Simulation summary

r2SCAN on HSE06 geometries run on 4H-SiC (P63mc), Ta interstitial (Ta_{i}), 4H, q = 0, S = 1/2, approx. C_3v finished: net spin on all the C atoms = 0.31 electrons, net spin on all the Si atoms = 0.33 electrons, net spin on all the Ta atoms = 0.37 electrons